We ran BLYP on a Ti3RhZn2(110) slab (P4mm) (6.6 Å film) and found that its work function is 3.39 eV.